First-principles data

Q: What does optPBE-vdW give for a (001) slab of Nb<sub>6</sub>Mo<sub>5</sub>Al intermetallic (No. 71) (20.3 Å thin film)?
A: The density of states within about 0.2 eV of the Fermi level is 0.809 states/eV per atom.

Q: What does N12 give for BaRh<sub>2</sub>P<sub>2</sub> (barium rhodium phosphide) (No. 139)?
A: The density of states within about 0.4 eV of the Fermi level is 0.684 states/eV per atom.

Q: What does PET-OMat-S (machine-learned potential) give for an In<sub>Mg</sub> center in Ga<sub>2</sub>MgSe<sub>2</sub>Te<sub>2</sub> (No. 5) (substitution level 1/5)?
A: The substitution energy is 1.43 eV.

Q: What does PET-OMAD-S (machine-learned potential) give for a Va<sub>N</sub><sup>0</sup> center in Hf<sub>4</sub>ZrTiN<sub>6</sub> (hafnium zirconium titanium nitride) (No. 143) (36-atom cell, chemical potentials of the pure elements)?
A: The defect formation energy is 3.31 eV.

Task: estimate the DD-r2SCANH result for a Bi<sub>Pd</sub> center (site 2 of 2) in Ba<sub>2</sub>CaPd<sub>3</sub>O<sub>6</sub> (barium calcium palladium oxide) (No. 69) (substitution level 1/6) (remark: doubtful).
Answer: calculated widest gap near the Fermi level 1.353 eV

Task: estimate the r²SCAN result for a (11-20) slab of LiCaSn intermetallic (No. 187) (9.7 Å thin film).
Answer: surface energy 0.80 J/m2

Task: estimate the HSE12 result for a Va<sub>Se</sub><sup>0</sup> center (site 1 of 2) in Y<sub>6</sub>GeP<sub>2</sub>Se<sub>3</sub> (No. 2) (36-atom supercell).
Answer: density of states within about 0.4 eV of the Fermi level 0.250 states/eV per atom

Task: estimate the r2SCAN+SOC result for a Va<sub>C</sub><sup>0</sup> center in HfTi<sub>3</sub>CN<sub>3</sub> (No. 38) (32-atom cell, chemical potentials of the pure elements) (remark: doubtful: it includes the strain energy of another functional's geometry).
Answer: defect formation energy 1.86 eV

Q: What does GGA-PBEsol give for CoPt<sub>2</sub> intermetallic (No. 139)?
A: The net moment is 0.86 μB/atom.

Task: estimate the r²SCAN result for a (001) slab of Ti<sub>5</sub>NbAl<sub>6</sub> intermetallic (No. 71) (11.9 Å thin film).
Answer: density of states within about 0.2 eV of the Fermi level 0.737 states/eV per atom

Task: estimate the r2SCAN+D3(BJ) result for GaRbPH (No. 156).
Answer: energy of formation -0.49 eV/atom

Q: What does r²SCAN give for a (110) slab of RhPtNi<sub>2</sub> intermetallic (No. 99) (5.7 Å thin film)?
A: The density of states within about 0.2 eV of the Fermi level is 1.270 states/eV per atom, the spin polarisation near the Fermi level is -40.23 % and the largest spin moment on one atom is 0.903 μB.

Q: What does WC give for NaTaN<sub>2</sub> (sodium tantalum nitride) (No. 122) (remark: doubtful: it includes the strain energy of another functional's geometry)?
A: The energy of formation is -0.98 eV/atom.

Q: What does r²SCAN give for a Cu<sub>Ni</sub> center in orthorhombic nickel diselenide (substitution level 1/8)?
A: The density of states within about 0.4 eV of the Fermi level is 0.613 states/eV per atom.

Q: What does MACE-MPA-0 (machine-learned potential) give for La<sub>3</sub>ScO<sub>6</sub> (lanthanum scandium oxide) (No. 146)?
A: The shear modulus (Hill average) is 45.75 GPa, the Young's modulus (Hill average) is 120.9 GPa, the highest zone-centre vibration of the computed cell is 548.4 cm⁻¹, the energy of mixing from La2O3 and Sc2O3 in the R-3c structure is 26.21 meV/atom, the Poisson's ratio (Hill average) is 0.321 and the longitudinal speed of sound in a polycrystal is 5.478 km/s.

Q: What does WC give for Co<sub>2</sub>WSi<sub>2</sub> (cobalt tungsten silicide) (No. 69)?
A: The volume is 12.2 Å³/atom.

Task: estimate the MACE-MPA-0 (machine-learned potential) result for a Va<sub>Ba</sub><sup>0</sup> center in BaPt<sub>2</sub>P (barium platinum phosphide) (No. 141) (32-atom cell, chemical potentials of the pure elements).
Answer: defect formation energy 3.53 eV

Task: estimate the r²SCAN result for a Ru<sub>Mg</sub><sup>0</sup> center in MgTaRuCo intermetallic (No. 216) (32-atom cell, chemical potentials of the pure elements) (remark: doubtful: it includes the strain energy of another functional's geometry).
Answer: defect formation energy 1.40 eV

Experiment gives Zn2SiO4 (willemite, R-3) a band gap of 5.4 eV.
Task: estimate the r2SCAN+rVV10 result for Zn2SiO4 (I-42d).
Answer: calculated widest gap near the Fermi level 3.333 eV and calculated gap between filled and empty levels 3.333 eV

Q: What does AM05 give for HfWPd<sub>2</sub>Si<sub>2</sub> (hafnium tungsten palladium silicide) (No. 31) (remark: doubtful: it includes the strain energy of another functional's geometry)?
A: The energy of mixing from WPdSi and HfPdSi in the Pnma structure is -9.778 meV/atom.

Task: estimate the r²SCAN result for AgAuHg2S2 (P-1) (remark: doubtful: two programs disagree under PBEsol).
Answer: mean distance from Au to its 2 nearest neighbours 2.312 Å

Task: estimate the MACE-MPA-0 (machine-learned potential) result for ordered Cs<sub>0.5</sub>K<sub>0.5</sub>NaTe(11-20) (No. 164) (10.7 Å thin film).
Answer: surface energy 0.28 J/m2

Q: What does HSE give for Pd5AuInSb (Amm2)?
A: The volume is 16.5 Å³/atom.

Q: What does r²SCAN give for a Pb<sub>Sn</sub> center (site 2 of 2) in CuSn<sub>2</sub>Sb<sub>3</sub> (copper tin antimonide) (No. 9) (substitution level 1/12)?
A: The density of states within about 0.4 eV of the Fermi level is 0.141 states/eV per atom.